{"compound": "gas-phase reaction Hf(CF3)(OMe)3 → Hf(OMe)3 + CF3", "method": "a collision-limit estimate on PBE0-D3(BJ)", "remark": "not checked against measurements", "log10 of an upper bound on the high-pressure rate constant in s⁻¹ (200 °C)": -14.8, "log10 of an upper bound on the high-pressure rate constant in s⁻¹ (300 °C)": -8.7, "log10 of an upper bound on the high-pressure rate constant in s⁻¹ (400 °C)": -4.5}
{"compound": "gas-phase reaction [InCl2(OAc)]2 → 2 InCl2(OAc)", "method": "a collision-limit estimate on ωB97M(2)//PBE0-D3(BJ)", "remark": "not checked against measurements", "log10 of an upper bound on the high-pressure rate constant in s⁻¹ (200 °C)": 7.3, "log10 of an upper bound on the high-pressure rate constant in s⁻¹ (300 °C)": 9.3, "log10 of an upper bound on the high-pressure rate constant in s⁻¹ (400 °C)": 10.7}
{"compound": "gas-phase reaction Pt(C5Me5)2 → Pt(C5Me5) + C5Me5", "method": "a collision-limit estimate on ωB97M(2)//PBE0-D3(BJ)", "remark": "not checked against measurements; far from the other functionals", "log10 of an upper bound on the high-pressure rate constant in s⁻¹ (200 °C)": -20.3, "log10 of an upper bound on the high-pressure rate constant in s⁻¹ (300 °C)": -13.1, "log10 of an upper bound on the high-pressure rate constant in s⁻¹ (400 °C)": -8.1}
{"compound": "the gas-phase reaction ZrCp(OH)3 → ZrCp(OH)2 + OH", "method": "a collision-limit estimate on PBE0-D3(BJ)", "remark": "not checked against measurements", "log10 of an upper bound on the high-pressure rate constant in s⁻¹ (200 °C)": -34.8, "log10 of an upper bound on the high-pressure rate constant in s⁻¹ (300 °C)": -25.8, "log10 of an upper bound on the high-pressure rate constant in s⁻¹ (400 °C)": -19.4}
{"compound": "gas-phase reaction Ti(OH)(OMe)3 → Ti(OMe)3 + OH", "method": "a collision-limit estimate on CCSD(T)//PBE0-D3(BJ)", "remark": "not checked against measurements", "log10 of an upper bound on the high-pressure rate constant in s⁻¹ (200 °C)": -30.4, "log10 of an upper bound on the high-pressure rate constant in s⁻¹ (300 °C)": -21.9, "log10 of an upper bound on the high-pressure rate constant in s⁻¹ (400 °C)": -16.0}
{"compound": "gas-phase reaction RuBr2 → RuBr + Br", "method": "a collision-limit estimate on CCSD(T)//PBE0-D3(BJ)", "remark": "not checked against measurements; spin-orbit coupling is treated only roughly; the program warned about an electronic state", "log10 of an upper bound on the high-pressure rate constant in s⁻¹ (200 °C)": -21.4, "log10 of an upper bound on the high-pressure rate constant in s⁻¹ (300 °C)": -14.8, "log10 of an upper bound on the high-pressure rate constant in s⁻¹ (400 °C)": -10.1}
{"compound": "the gas-phase reaction Cu(nacnac)(CNMe) → Cu(nacnac) + CNMe", "system": "CNMe: methyl isocyanide, nacnac: N,N'-dimethyl-2,4-pentanediiminato", "method": "a collision-limit estimate on PBE0-D3(BJ)", "remark": "not checked against measurements", "log10 of an upper bound on the high-pressure rate constant in s⁻¹ (200 °C)": 1.0}
{"compound": "the gas-phase reaction TiPhCl3 → TiCl3 + Ph", "method": "a collision-limit estimate on CCSD(T)//PBE0-D3(BJ)", "remark": "not checked against measurements", "log10 of an upper bound on the high-pressure rate constant in s⁻¹ (400 °C)": -1.8}
{"compound": "gas-phase reaction Hf(OMe)3(SMe) → Hf(OMe)3 + SMe", "method": "a collision-limit estimate on r2SCAN-D4//PBE0-D3(BJ)", "remark": "not checked against measurements", "log10 of an upper bound on the high-pressure rate constant in s⁻¹ (200 °C)": -20.5, "log10 of an upper bound on the high-pressure rate constant in s⁻¹ (300 °C)": -13.5, "log10 of an upper bound on the high-pressure rate constant in s⁻¹ (400 °C)": -8.7}
{"compound": "gas-phase reaction Zr(OMe)4(NMe3) → Zr(OMe)4 + NMe3", "method": "a collision-limit estimate on r2SCAN-D4//PBE0-D3(BJ)", "remark": "not checked against measurements", "log10 of an upper bound on the high-pressure rate constant in s⁻¹ (200 °C)": 10.4, "log10 of an upper bound on the high-pressure rate constant in s⁻¹ (300 °C)": 11.7, "log10 of an upper bound on the high-pressure rate constant in s⁻¹ (400 °C)": 12.6}
{"compound": "the gas-phase reaction Mo(CO)5(NCMe) → Mo(CO)4(NCMe) + CO", "system": "NCMe: acetonitrile", "method": "a collision-limit estimate on r2SCAN-D4//PBE0-D3(BJ)", "remark": "not checked against measurements", "log10 of an upper bound on the high-pressure rate constant in s⁻¹ (200 °C)": 0.6, "log10 of an upper bound on the high-pressure rate constant in s⁻¹ (300 °C)": 3.7, "log10 of an upper bound on the high-pressure rate constant in s⁻¹ (400 °C)": 5.9}
{"compound": "gas-phase reaction InMe2(OtBu) → InMe(OtBu) + Me", "method": "a collision-limit estimate on ωB97M(2)//PBE0-D3(BJ)", "remark": "not checked against measurements", "log10 of an upper bound on the high-pressure rate constant in s⁻¹ (400 °C)": -1.9}
{"compound": "gas-phase reaction LaCp2(NEt2) → LaCp2 + NEt2", "method": "a collision-limit estimate on PBE0-D3(BJ)", "remark": "not checked against measurements", "log10 of an upper bound on the high-pressure rate constant in s⁻¹ (200 °C)": -15.4, "log10 of an upper bound on the high-pressure rate constant in s⁻¹ (300 °C)": -9.1, "log10 of an upper bound on the high-pressure rate constant in s⁻¹ (400 °C)": -4.7}
{"compound": "gas-phase reaction NbCl5(AsH3) → NbCl5 + AsH3", "method": "a collision-limit estimate on r2SCAN-D4//PBE0-D3(BJ)", "remark": "not checked against measurements; at the collision or kT/h limit", "log10 of an upper bound on the high-pressure rate constant in s⁻¹ (300 °C)": 13.1}
{"compound": "gas-phase reaction RhCp(CO)(NCMe) → RhCp(CO) + MeCN", "system": "NCMe: acetonitrile", "method": "a collision-limit estimate on r2SCAN-D4//PBE0-D3(BJ)", "remark": "not checked against measurements; the program warned about an electronic state; a ground state's spin is unsure", "log10 of an upper bound on the high-pressure rate constant in s⁻¹ (200 °C)": 1.9}
{"compound": "the gas-phase reaction [Ag(iPr-amd)]2 → 2 Ag(iPr-amd)", "system": "iPr-amd: N,N'-diisopropylacetamidinato", "method": "a collision-limit estimate on ωB97M-V//PBE0-D3(BJ)", "remark": "not checked against measurements", "log10 of an upper bound on the high-pressure rate constant in s⁻¹ (200 °C)": -11.0, "log10 of an upper bound on the high-pressure rate constant in s⁻¹ (300 °C)": -5.3, "log10 of an upper bound on the high-pressure rate constant in s⁻¹ (400 °C)": -1.4}